DFT results

- La$_2$Cu$_3$Al (P6$_3$/mmc), (10$\bar{1}$0) slab, 9.6 Å thin film: r²SCAN work function Φ 2.27 eV
- Y$_3$IrPd$_2$Al$_3$ (P$\bar{6}$2m), (10$\bar{1}$0) slab, 18.1 Å thin film: LDA work function Φ 2.74 eV